## Al₂AgCo (Fm3̄m), at 10 gigapascals
DFT-r2SCAN results
volume: 13 Å³ per atom

## ordered In₀.₄Al₀.₆As₀.₂P₀.₈ (R3m), -0.8% (0001) biaxial strain
DFT-PBEsol results
mean electron mass: 0.34 electron masses

## CaAs₂O₄ (I4/mmm)
DFT-r2SCAN results
mean electron mass: 0.29 electron masses

## TaWCr2C4 (C2/m)
DFT-r2SCAN results
remark: doubtful
energy of formation: -0.2 eV per atom